First-principles data

According to evGW0@PBEsol, BeCN₂ (#119) (5 GPa) has a calculated min. direct gap of 6.455 eV.

At the rMS-RPBEl level, LiHfRhPb (#216) shows a calculated min. direct gap of 1.541 eV.

According to r²SCAN+rVV10, Ca2SnO4 (Pbam) (+3% biaxial strain in the (001) plane) has a calculated min. direct gap of 3.354 eV. As measured, unstrained Ca2SnO4 (Pbam) has a band gap of 5.05 eV.

At the M06 level, Mg₂ZrO₄ (#55) shows a calculated min. direct gap of 6.304 eV.

According to HSE06, RbKPtH₂ (#160) has a calculated min. direct gap of 3.170 eV.

According to mBEEF, calcium hexafluorozirconate (CaZrF₆) (#12) has a calculated min. direct gap of 7.673 eV.

According to r²SCAN+D3(BJ), Lu₅TlWO₁₂ (#1) has a calculated min. direct gap of 2.846 eV.

According to HSE06, In5Ga2P5As2 (R3m) (at 2 GPa) has a calculated min. direct gap of 1.030 eV.

According to M06, Ga₂Al₃P₅ (#119) has a calculated min. direct gap of 3.086 eV.

At the GW (G0W0@r²SCAN) level, PbCd₂Te₃ (#31) shows a calculated min. direct gap of 1.897 eV.

At the GW (G0W0@HSE06) level, BaTa₂As₂O₁₁ (#166) (under biaxial strain of +2.4% in the (112̄0) plane) shows a calculated min. direct gap of 5.183 eV.

According to r²SCAN+D3(BJ)-ATM, BaTaBiO6 (P312) has a calculated min. direct gap of 2.011 eV.

At the r²SCAN+rVV10 level, CdZn4Te5 (P3m1) (-1% biaxial strain in the (0001) plane) shows a calculated min. direct gap of 1.396 eV.

According to DD-RSH-CAM, GaTaO4 (Cmmm) (+2% uniaxial strain along [010]) has a calculated min. direct gap of 4.638 eV.

According to HSE06, Cd₃MgS₂Te₂ (#160) has a calculated min. direct gap of 0.972 eV.

At the evGW0@r²SCAN level, MgCdTeS (#6) shows a calculated min. direct gap of 2.364 eV.